## SrPbB8O14 [Pm]
HSE06 results
calculated band-gap energy: 6.26 eV

## KB2F7 [P1]
HSE06 results
calculated band-gap energy: 10.67 eV